1. tetragonal Sc5CSe4 (I4/m), Br_Se, 1 out of 12: DFT-r2SCAN average DOS within approximately ±0.4 eV of the Fermi level 0.483 states/eV per atom
2. hexagonal Sc3Ru2In3 (P-62m), Cd_In, 1 out of 9: r²SCAN+SOC ΔE_sub 0.38 eV